Computed values

Crystal & Space group & System & Theory & Work function Φ [eV] \\
\hline
Mo₃Cr(110) surface & P4/nmm, #129 & - & r2SCAN & 4.6 \\
Mn2C & Pbcn & (221) surface & r2SCAN & 3.6 \\